Computed values

testibiopalladite (PdSbTe) / DFT (PBEsol) / ρ 8.49 g/cm^3 / density of states at the Fermi level 0.44 per eV per atom
Sr4As2O (space group No. 139), spin polarisation off / r²SCAN+rVV10 / enthalpy of formation -1.9 eV/atom
Th4Si3Te2 (space group No. 164) / DFT (r2SCAN) / V/N 27 Å³/atom
BaMgF4 (barium magnesium fluoride) (space group No. 36) / HSE06, on the structure from r²SCAN, of the electrons alone, at long wavelengths / HSE06 refractive index 1.473 / birefringence Δn calculated with HSE06 0.028 [experiment: refractive index 1.4678 (at 532 nm, along c)]
Ru2Os3AlB4 (space group Pmmm) / DFT (r2SCAN) / V/N 11 Å³/atom
PbGa2S4 (lead gallium sulfide) (space group No. 66), temperature: 300 / DFT (r2SCAN) / four-phonon scattering fraction for heat-carrying modes at 300 K from the Boltzmann transport equation with r2SCAN 24 % / phonon mean free path at which the normalized cumulative κL reaches 0.5 (BTE with r2SCAN, T = 300 K) 4.7 nm
LaTh2 (space group P-3m1) / DFT (PBEsol) / ωln 8.1 meV / London penetration depth λL in the clean limit 44 nm / ξ_clean 55 nm / relative spread of the superconducting gap Δk across the Fermi surface 37 % / λ × mean-squared phonon energy 80 meV²
BN (space group No. 67) / r²SCAN+D4 / magnetic moment 0.0 Bohr magnetons per atom
double perovskite Cs2BiCuBr6 / DFT (r2SCAN) / V/N 34 Å³/atom
LiCu2P2 (space group I4/mmm) / r²SCAN with the coupling to phonons / electronic heat capacity coefficient γel (r2SCAN functional) 2.65 mJ/(mol K²)
Rb2LuInF6 (rubidium lutetium indium fluoride) (space group No. 146) / r²SCAN+rVV10 / ρ 4.90 g/cm^3 / decomposition energy ΔEd (compound minus competing phases) 89 meV per atom / cohesive energy of the solid 4.73 eV/atom
Li12ScF15 (lithium scandium fluoride) (space group No. 12) / DFT (r2SCAN) / compression modulus 70 GPa